Calculated properties

* Sr$_2$SH$_2$ [I4/mmm]: GGA-PBEsol electron effective mass 0.46 m_0